Simulation summary

| formula | symmetry | system | theory | remark | result |
|---|---|---|---|---|---|
| Si0.5Ge0.5(100) surface with OH on the Si atom and H on the Ge atom of every dimer, on alternating sides of the dimer row | - | etch step (*GeH)(*Si)2Si(OH) + HF(g) + H2O(g) → (*GeH)(*Si)2SiF + H2O(g) + H2O(g) (HF replacing OH, with H2O as the proton's relay), reacting Si initially bonded to O (1.66 Å), Si (2.35 Å), Si (2.36 Å) and Ge (2.47 Å), breaking the 1.66 Å bond, cell area 1.22 nm² | HSE06-D3(BJ)//r²SCAN+rVV10 | r2SCAN+rVV10 missed its lab check on barriers; one random arrangement of the alloy; the saddle covers only part of the step | activation barrier (from the adsorbed state) 0.78 eV; transition-state energy (relative to the separated reactants) -0.49 eV; reverse barrier (from the adsorbed products) 0.65 eV; overall barrier (largest rise from any state to a later one, desorption included) 0.93 eV |
| the reaction SiH2I2* → SiH2I* + I* on Si-terminated NiSi2(111) precovered with 1.7 PF3 per nm² | - | 1.15 nm² cell | RPBE//rev-vdW-DF2 | an adsorbed state may be short-lived; only an estimate, as no saddle converged; the reactant is unbound in this method, so this means little | activation barrier from the adsorbed reactant 0.33 eV |
| bixbyite In2O3 | Ia-3 | Os on In's site, on the In site with 6 O neighbours at a mean 2.18 Å, net spin 2 μB at charge +3 and 3 μB at charge +2, in a metastable form at charge +3 | HISS | the carrier changes its orbital on the way; the host also self-traps holes; such barriers missed their lab check, and real ones can be far lower | classical capture barrier from the configuration-coordinate curves (hole capture at charge +2) 0.06 eV; Marcus capture barrier (hole capture at charge +2) 0.07 eV |
| single S atom inserted into amorphous WSi2 | - | averaged over cells, tunneling neglected | RPBE + harmonic transition-state theory on rescaled r²SCAN geometries and vibrations | not checked against measurements; a most stable site has a host atom moved to another place, and a lower one may have been missed; for H in metallic glasses such barriers are mostly above the measured ones; a learned potential made the glass; may be off by several orders of magnitude | log10 of the diffusivity in m²/s (25 °C) -59.0; log10 of the diffusivity in m²/s (100 °C) -48.5; log10 of the diffusivity in m²/s (400 °C) -29.9 |
| A-La2O3 | - | defect pair of Y at the La position and Zr at the La position, charge +1, on the O site with 4 La at 2.37 to 2.45 Å, atom: Zr with 6 O at 2.11 to 2.21 Å, part of the defect | HSE06 ΔSCF on r²SCAN geometries | such values missed their lab check, which had only other elements | core-level Zr 3d binding-energy shift (relative to Zr on La's site at charge +1) -0.05 eV |
| ZB GaAs | - | defect pair of O at the As position and Si at the Ga position, charge 0, Cs symmetry, local vibrational mode: the 3rd highest of 4 | r2SCAN meta-GGA | - | harmonic wavenumber 370 cm-1; harmonic wavenumber (64-site cell, one k-point) 370 cm-1; harmonic wavenumber (³⁰Si in place of ²⁸Si at the defect's Si) 363 cm-1; harmonic wavenumber (¹⁸O in place of ¹⁶O at the defect's O) 364 cm-1 |
| H-covered In0.25Ga0.75N(0001) | - | reaction Mg(C5H5)2(g) + H* → MgC5H5* + C5H6(g) (exchange with a surface group; the molecule's C atom bonds to the surface group's H atom, and the rest of the molecule stays on the surface) at a surface Ga atom, H on three top atoms in four, 1.11 nm² cell | ωB97M-V//r²SCAN+rVV10 | not checked against measurements; one random arrangement of the alloy | reverse barrier (largest rise from a minimum to a saddle) 0.86 eV |
| bare Pnma-NiSi(010) (shortest cell edge along b) | - | C atom (bonded to 3 H and N) of intact adsorbed MeNH2, 0.89 nm⁻² coverage | RPBE ΔSCF on r²SCAN+rVV10 geometries | its lab check passed, but had no case like this; the thin slab distorts; the surface is metastable, as it has a lower form | core-level C 1s binding energy (from the Fermi level, calibrated to one measured line) 286.69 eV |
| clean (0001) facet of α-phase Al2O3 | - | reaction SiH3* → SiH2* + H* (further dissociation; following SiH3(NiPr2) → SiH3* + NiPr2*; the grafted Si is bonded to one O of the surface), cell cross-section 1.37 nm² parallel to the surface | HSE06-D3(BJ)//r²SCAN+rVV10 | not checked against measurements | reaction energy -0.45 eV; reaction energy (to the product, at the best site found) -0.97 eV |
| gas-phase ion-pair formation e⁻ + GeH2(NMe2)2 → GeH2(NMe2)⁻ + NMe2⁺ (rearranged) + e⁻ | - | - | B2GP-PLYP-D3(BJ)//ωB97X-D3(BJ) | not checked against measurements | thermochemical threshold energy at 0 K 7.32 eV |
| niobium nitride (Nb2N) | P-31m | Sn at the N position, most favorable crystallographically distinct site, rich conditions limited only by the pure elements or spontaneous vacancies, no other intermetallics or compounds included | optB86b-vdW on r²SCAN geometries | not checked against measurements | solution energy (Nb-rich, Sn from bulk Sn) 6.00 eV; solution energy (N-rich, Sn from bulk Sn) 9.15 eV |
| cyclopentadienyl (Cp) adlayer on Si/Ti-terminated Ti5Si3(0001) | - | 1.44 nm² of surface per periodic cell | rev-vdW-DF2 | not checked against measurements; the program warned about an electronic state | mean formation energy per adsorbate (0.7 per nm², against CH4(g) and H2(g)) 3.71 eV; mean formation energy per adsorbate (1.4 per nm², against CH4(g) and H2(g)) 3.73 eV |